## In$_{3}$Al$_{2}$GaN$_{6}$ (Cm, no. 8)
r²SCAN results
remark: doubtful: it includes the strain energy of another functional's geometry
E$_{mix}$ (ref. InGaN$_{2}$ and InAlN$_{2}$, both Cm): -2.425 meV/atom